We ran DFT (r2SCAN) on the (110) facet of monoclinic Pb₂SeTe (P2/m, #10) (7.7 Å slab) and found that its surface energy is 0.3 J/m2.

When Y2HfTi3Rh6 (I4mm) is calculated with DFT-PBEsol, the computed band gap is 0.0 eV.

When a tantalum-for-vanadium substitution in orthorhombic scandium vanadate (Cmcm, #63) (1/6 substitution) is calculated with hybrid DFT (HSE06), the lattice constant a is 5.713 Å, the lattice constant b is 8.524 Å, the lattice constant c is 6.538 Å, the mean distance from the doped site to its 4 nearest neighbours is 1.842 Å and the change in volume per atom is 1.572 %.

We ran r²SCAN0 on M-type gadolinium tantalate and found that its computed widest gap near the Fermi level is 6.577 eV, its computed gap between filled and empty levels is 6.577 eV and its largest spin moment on one atom is 6.807 μB.

When the (100) surface of ScMnRuSi2 (I-4m2) (5.8 Å film) is calculated with HSEsol, the computed band gap is 0.0 eV.

We ran PET-MAD-S 1.6 (machine-learned potential) on rhombohedral Li₂SrAg₂P₂ (R3̄m, #166) and found that its volume is 19 Å³/atom.

We ran DFT-PBEsol on the neutral arsenic self-interstitial in monoclinic GaAl₃As₄ (Cm, #8) (simulation box of 32 atoms) (remark: doubtful) and found that its net spin moment of the cell is 0.095 μB and its largest spin moment on one atom is 0.027 μB.

When the (112̄0) facet of trigonal LiGeBiTe₃ (P3m1, #156) (4.3 Å slab) is calculated with hybrid DFT (HSE06), the computed smallest direct gap is 1.913 eV.